First-principles data

According to r2SCAN+rVV10, a Pca2_1 HfO$_2$ (011) slab in vacuum (8 cation layers) (c is the polar axis, positive surface N-doped and negative surface F-doped, each on 1 of its O sites per 37 Å² cell) (remark: not checked against measurements) has a polar displacement at the film center normalized to the bulk value (along the bulk polar direction) of 102 %, a mid-film cation–anion polar displacement (in-plane magnitude) of 0.207 angstrom and a mid-film polar displacement δ$_z$ (cations relative to anions, z toward the positive face) of 0.209 angstrom.

According to r2SCAN+rVV10, a free-standing (0001) film of 6 cation layers cut from wurtzite (P63mc) AlN (bare) (remark: not checked against measurements; it may have no barrier to the lower form; only metastable) has a polar displacement at the film center normalized to the bulk value (along the bulk polar direction) of 85 %, a mid-film cation–anion polar displacement (in-plane magnitude) of 0.000 angstrom and a mid-film polar displacement δ$_z$ (cations relative to anions, z toward the positive face) of 0.500 angstrom.

At the r2SCAN+rVV10 level, a free-standing (100) film of 2 cation layers cut from polar orthorhombic (Pca21) ZrO2 (polar axis c, with 2 H2O taken up on each face per 26 Å² cell) (remark: not checked against measurements) shows a polar displacement at the film center normalized to the bulk value (along the bulk polar direction) of 99 %, a mid-film cation–anion polar displacement (in-plane magnitude) of 0.286 angstrom and an absolute out-of-plane polar displacement of the cations with respect to the anions at mid-film of 0.000 angstrom.

According to r2SCAN+rVV10, a Pca2_1 Hf$_{0.5}$Zr$_{0.5}$O$_2$ (110) slab in vacuum (12 cation layers) (polar c axis, layer-by-layer Hf/Zr ordering, no adsorbates) (remark: not checked against measurements) has a polar displacement at the film center normalized to the bulk value (along the bulk polar direction) of 100 %, a mid-film cation–anion polar displacement (in-plane magnitude) of 0.290 angstrom and an absolute out-of-plane polar displacement of the cations with respect to the anions at mid-film of 0.000 angstrom.